Compound	Case	Theory	Remark	Result
O interstitial in amorphous In-Zn-O (In:Zn = 1:1)	at a site where it rests at charge 0 as a peroxide ion, with O bonded to Zn at 2.04 Å, In at 2.21 Å, Zn at 2.27 Å, and O bonded to Zn at 2.07 Å, In at 2.17 Å, Zn at 2.28 Å	HSE06	a learned potential made the glass; not checked against measurements, and a related check on crystals missed; the RPA puts such levels lower in energy; one site in one model	trap depth E_c − E_t (0/2-) 0.47 eV
aqueous cleavage of the Ga-N bond of [Ga(OH)3-NH2]⁻ (a cluster model of GaN in an alkali) by water	hydrolytic cleavage in neat water with 3 additional explicit waters	B3LYP-D4/C-PCM	this method missed its lab check; the metal has fewer neighbors than in many solids, so may react far more easily than its film; the metal may hold too few waters; ωB97M-V's barriers on metals are below measured ones	ΔG at 25 °C from the lower to the upper of the two points defining the ωB97M-V barrier 4.6 kJ mol⁻¹
4H-SiC	cobalt at an interstitial site (Co_i), most stable configuration of each charge state	r2SCAN	not checked against measurements	lowest eigenvalue of the elastic dipole tensor in charge state +1, with the Fermi level at the VBM (positive for lattice expansion) 5.5 eV; middle of the three eigenvalues of the elastic dipole P, charge state q = +1, Fermi level pinned at the VBM, P > 0 for expansion 14.4 eV; most positive principal value of the elastic dipole tensor for charge state +1, Fermi level pinned at the VBM (positive for an expansive defect) 14.4 eV
pristine AlN(10-10)	surface Al atom (bonded to 3 N, and to Cl of the adsorbate; 0.1 Å above the adsorbate-free surface's top heavy atom) beside reacted HCl (split into Cl (on Al) and H (on N)), surface coverage 1.08 nm⁻²	r2SCAN ΔSCF on r2SCAN+rVV10 geometries	its lab check passed, but had no case like this; its calibration, in a metal, may not carry over; other products may be lower	Al 2p3/2 core-electron binding energy (CEBE) from the adsorbate-free substrate's vacuum level on a scale anchored to one measured line 78.34 eV
(101) surface of α-cristobalite SiO2 with 4.9 Q³ silanols/nm²	band of the umbrella of CH3 bonded to Si (mixed with the rock of CH3 bonded to N; 2 modes per cell) at the reacting site after the step O-H* + SiMe2(NMe2)2 → O-SiMe2(NMe2)* + HNMe2, cell area 1.6 nm²	r2SCAN+rVV10	such values missed their lab check in r2SCAN+rVV10; the product may have lower forms	intensity-weighted band centre (harmonic) 1274 cm⁻¹; vibrational wavenumber in the harmonic approximation with hydrogen exchanged for deuterium 1016 cm⁻¹
zinc-blende-type AlN alloyed with Y at a cation fraction of 50%	fully relaxed, single Al24Y24N48 SQS	PBEsol	not checked against measurements	energy referenced to the wurtzite polymorph 155.4 meV per formula unit
the third transition state in the aqueous cleavage of the Si-N bond of Si(OSiH3)2(OH)-NHSiH3 (a cluster model of silicon oxynitride) by F⁻	3 further explicit waters, etchant at 1 mol/L, associative path; at this point: H transfer	ωB97M-V/SMD//B3LYP-D4	-	Wiberg bond index of the Si–N bond to the leaving group 0.38; IAO charge on the central Si atom 1.87 e; charge of the departing N atom in the intrinsic atomic orbital basis -0.95 e
gaseous Mo(C6H6)	name: (benzene)molybdenum	ωB97X-D3(BJ)	-	zero-point energy correction 2.776 eV